Calculated properties

amorphous In-Ga-Zn oxide (In:Ga:Zn = 2:3:1), O atom (bonded to 1 In, 1 Ga and 1 Zn; 2.89 Å from the defect) at an O vacancy holding two H (charge 0; as two H on metals; the missing O was bonded to 1 In and 2 Ga; nearest metals In at 1.9 Å, Ga at 2.0 Å, Ga at 2.5 Å, Ga at 3.2 Å and Ga at 3.6 Å) by r²SCAN (remark: not checked against measurements; a learned potential made the glass; includes a lasting rearrangement of the glass; with the core hole its sign may differ) -> O 1s binding energy shift without final-state effects, relative to the O average in the defect-free film 0.08 eV, initial-state chemical shift of the O 1s XPS binding energy from the same atom's defect-free value 0.25 eV
nitrogen vacancy with added hydrogen near the interface between Si2N2O and (001) silicon, 0.2 Å deep in Si, measured from interface 1 by HISS (remark: one site in one model; the defect moves or rebonds away from this site; includes a wider rearrangement of the stack; not checked against measurements) -> passivation energy E_pass vs. molecular H2 (E_F = E_v + E_g/2 of Si, exothermic if negative) -0.76 eV
orthorhombic MoN (space group Pnma), Re diffusing interstitially, b < c < a by RPBE on r2SCAN geometries (remark: not checked against measurements; the perfect host can distort, which makes this less sure) -> E_m along [010] 3.39 eV, upper bound on the migration barrier for three-dimensional diffusion 3.39 eV, formation energy of the highest transition state for Re migration, referenced to bulk Re 11.00 eV
ZnS (wurtzite), Ca content 25% of cation sites, fully relaxed, one Zn36Ca12S48 SQS, uniform switching through the layered hexagonal (P6_3/mmc) structure by GGA-PBEsol (remark: not checked against measurements) -> switching barrier E_b 190.3 meV per formula unit, energy difference between the reversed and initial states at fixed dopant positions 6.6 meV per formula unit, c-axis spontaneous polarization, half the polarization change on switching 54.5 μC/cm2
wurtzite ZnO, Fe_i, q = +3, S = 5/2, without phonon–carrier scattering, n_def = 1×10²⁰ cm⁻³ by r2SCAN + T-matrix and Boltzmann transport (remark: this method missed its lab check on dopants that give free carriers; the defect's scattering is probably a little low; leaves out scattering by the defect's spin or reorientation) -> phonon thermal conductivity normal to the c-axis at room temperature 19.9 W/m-K, lattice thermal conductivity along the c axis at room temperature 20.5 W/m-K
rhombohedral AlLaO3 (space group R-3c), v_Al-H_i complex, charge -2, C1 symmetry, local vibrational mode: the only one, mainly a stretch of O-H by r²SCAN (remark: the structure changed as it relaxed) -> KE(defect H)/KE(mode) 0.94, fraction of the mode's kinetic energy on one O atom 0.98 Å from the defect H atom 0.06, vibration angle of the defect's H atom with respect to the c-axis 64 deg
(110) surface of silicon with every outermost atom terminated by a single hydrogen atom, etch step (*Si)(*SiH)2Si• + SF4(g) → (*Si)(*SiH)2SiF + SF3(g) (the dangling bond taking F from SF4), lateral cell size: 1.25 nm² by HSE06-D3(BJ)//r2SCAN+rVV10 with a CCSD(T) cluster correction (remark: this method missed its lab check on barriers; semilocal DFT tends to lower or remove radicals' barriers) -> barrier height ΔE‡ above the adsorbed pre-reaction complex 0.51 eV, transition-state energy relative to the separated reactants 0.38 eV, overall energy barrier (largest increase from any state to a subsequent one, including desorption) 0.51 eV
cubic diamond (C), Li_C, charge -1, spin 1, about Cs symmetry, nucleus: C with 4 C at 1.53 to 1.55 Å, 2.38 Å from the atom with the most spin, mean of 4 alike by DD-PBE0 on HSE06 geometries -> isotropic ¹³C hyperfine coupling constant 13.6 MHz, b(¹³C) (where A∥ = a + 2b) 2.36 MHz, Voronoi spin population of the atom 0.034 electrons
wurtzite AlN (space group P63mc), Ni on Al's site, charge -1, spin 1, about Cs symmetry, nucleus: Al with 4 N at 1.84 to 1.91 Å, 3.09 Å from the atom with the most spin, mean of 2 alike by PBEsol on HSE06 geometries (remark: the isotropic part lacks core polarization) -> isotropic component of the aluminum-27 hyperfine interaction 6.81 MHz, ²⁷Al anisotropic hyperfine constant b (A∥ = a + 2b) 0.75 MHz
initially bare α-quartz SiO2(0001), closed by siloxane bridges, after replacing 2.8 O per nm² by S, in-plane supercell area: 1.44 nm2 by r2SCAN+rVV10 -> broken back-bond count per simulation cell 0
hexagonal MoC (space group P-6m2), Os impurity, chemical-potential range limited by precipitation of the pure elements or by vacancies forming spontaneously, without other compounds as competing phases by RPBE on r2SCAN geometries (remark: the same calculation in r2SCAN missed its lab check) -> equilibrium activation energy Q for diffusion via Mo vacancies in the Mo-rich limit, measured from its lowest-energy site 8.59 eV, equilibrium activation energy Q for diffusion via Mo vacancies in the C-rich limit, measured from its lowest-energy site 8.23 eV
amorphous In-Zn oxide (In:Zn = 5:1), In atom (neighbours O at 2.12, 2.14, 2.16, 2.17, 2.19 and 2.28 Å; nearest metal In at 3.13 Å; 2.7 Å from the defect) at interstitial H (charge +1; as a hydroxyl; nearest metals In at 2.6 Å, In at 2.7 Å, In at 2.7 Å, In at 2.8 Å and In at 2.8 Å) by HSE06 on r2SCAN geometries (remark: such values missed their lab check, which had only other elements; a learned potential made the glass) -> QCC C_Q for In-115 -116 MHz, η_Q 0.76
clean Sc2O3(111) slab with the bixbyite structure, reaction Sc(CH3COO)* + CH3COOH(g) → Sc(CH3COO)2* + H* (on O) at a top Sc atom (originally bonded to 5 O), in-plane supercell area: 1.67 nm2 by r2SCAN+rVV10 (remark: not checked against measurements; a state may be metastable) -> reaction energy of the ligand's uptake -2.18 eV
gaseous BCl2(OH), name: dichloro(hydroxy)borane by binary-encounter-Bethe (BEB) theory on G0W0 levels//ωB97X-D3(BJ) (remark: not checked against measurements) -> total electron impact ionisation cross-section at 12 eV 0.00723 Å², total electron impact ionisation cross-section at 15 eV 0.931 Å², total electron impact ionisation cross-section at 20 eV 3.15 Å², total electron impact ionisation cross-section at 30 eV 6.43 Å², total electron impact ionisation cross-section at 50 eV 9.27 Å², total electron impact ionisation cross-section at 70 eV 9.92 Å²
interstitial H near the interface of amorphous Al2O3 on monolayer MoS2, 0.4 Å into the monolayer MoS2 from interface 1, bonded to 1 O at charge +1, bonded to 1 S at charge -1 by HSE06+D3(BJ) (remark: one site in one model; one charge is only metastable; includes a wider rearrangement of the stack; its depth differs with its charge; this method missed its lab check) -> trap level E_t(+1/0) measured from E_V of the MoS2 monolayer 3.94 eV, (+1/0) defect level below E_C of 1L MoS2 -1.82 eV, (+1/0) charge transition level above the VBM of amorphous Al2O3 4.47 eV, depth of the (+1/0) defect level below the conduction band edge of amorphous Al2O3 0.96 eV
clean diamond(001)-2×1, neutral Ge atom on C's site, 1.01 nm² simulation cell by r2SCAN+rVV10 (remark: its electronic state is in doubt) -> Bader charge of Ge in the first subsurface layer 1.58 e, Bader charge of the Ge atom (in the third atomic layer (between the dimer rows)) 1.68 e